Calculations on CaZr3P4 (R-3m) with DFT-r2SCAN yield a computed electronic band gap of 0.00 eV. Calculations on Cu$_{2}$W$_{4}$O$_{13}$ (C2/m) with DFT-HSE06 yield a net magnetization of 0.00 Bohr magnetons per atom. With r2SCAN+U, we obtain for CoPtGa$_{2}$O$_{6}$ (Pna2$_{1}$) a ΔH$_{f}$ of -1.53 eV atom⁻¹. Calculations on Nb$_{3}$Ni$_{2}$Si$_{3}$ (Cmcm) with DFT-r2SCAN yield a ΔH$_{f}$ of -0.75 eV atom⁻¹.